Calculated properties

At the r2SCAN level, Cd2HgO3 [Imm2] shows a calculated E$_{gap}$ of 0.00 eV. According to PET-MAD-S 1.6 (machine-learned potential), orthorhombic Cu$_{2}$HgGeTe$_{4}$ [Aem2] has a heat of formation of -0.10 eV per atom. According to r2SCAN, rhombohedral PtZr$_{3}$S$_{6}$Se$_{2}$ [R$\bar{3}$m] has a CBM effective mass of 0.46 m_0. At the PBEsol+DMFT level, tetragonal CoRh$_{6}$Ni [I4/mmm] shows a maximum dynamically screened moment of a d shell in the paramagnetic state of 0.911 Bohr magnetons, a maximum short-time (τ = 0) d-shell moment of 1.714 Bohr magnetons and a ratio of the quasiparticle effective mass to the band mass of 1.546. According to optPBE-vdW, rhombohedral SnPb$_{3}$O$_{6}$ [R3] has a V/N of 17.2 Å3/atom. According to vdW-DF-cx, Hf2N [I41/amd] (remark: doubtful: it includes the strain energy of another functional's geometry) has a heat of formation of -1.50 eV per atom. According to MACE-MPA-0 (machine-learned potential), tetragonal Co$_{4}$Cu$_{3}$ [I4/mmm] has a heat of formation of 0.09 eV per atom. At the r2SCAN level, triclinic PdInF$_{6}$ [P$\bar{1}$] shows a distance from palladium to the furthest atom in its first coordination sphere of 2.138 Å. At the PBEsol level, La2CoNiCu2Si4 [P4mm] (+3% biaxial strain in the (110) plane) shows an E$_{strain}$ of 17.28 meV/atom and a half-trace of the in-plane stress tensor (compression negative) of 5.565 GPa. According to HSE06, CuGaSiTe4 [I-4] has a ρ of 5.357 g cm⁻³, an average nearest-neighbor distance of 2.553 Å, an a-axis length of 6.084 Å, a unit-cell edge length c of 11.25 Å and an average Ga-site bond length (4 nearest neighbors) of 2.642 Å. Experiment gives CuGaSiTe4 (tetragonal) a density of 5.25 g/cm³ (calculated from X-ray cell). According to PBEsol, rhombohedral Ag$_{2}$MgC$_{2}$O$_{6}$ [R$\bar{3}$] has a V/N of 10.9 Å3/atom. At the PBEsol level, orthorhombic Fe$_{7}$Pt [Cmmm] shows a near-Fermi-level density of states (DOS, window half-width ≈ 0.2 eV) of 0.947 states/eV per atom, a spin polarization ratio near the Fermi energy of 13.22 % and a maximum site-projected spin moment of 2.578 Bohr magnetons. At the r2SCAN level, trigonal CaMnWO$_{6}$ [P312] shows a V/N of 12.3 Å3/atom. At the PBEsol level, rhombohedral V$_{3}$Cr$_{4}$ [R$\bar{3}$] (at a pressure of 5 GPa) shows a V/N of 11.6 Å3/atom. At the r2SCAN level, monoclinic ZrMoSn$_{2}$S$_{8}$ [C2/m] (-1.2% strain applied along the [100] axis) shows a V/N of 23.1 Å3/atom. At the DD-r2SCANH level, monoclinic CdZn$_{3}$S$_{3}$Se [Cm] (fixed MgZn$_{3}$S$_{3}$Se cell) shows a calculated minimum direct band gap of 3.119 eV.